Calculated properties

ScAu3 (P63/mmc)
functional: r²SCAN
near-Fermi-level density of states (DOS, window half-width ≈ 0.2 eV): 0.477 states/eV per atom

4H-niobium(IV) selenide (P-6m2, No. 187), two-dimensional (2D) nanosheet, 2 layers
functional: DFT-LDA
near-Fermi-level density of states (DOS, window half-width ≈ 0.2 eV): 0.865 states/eV per atom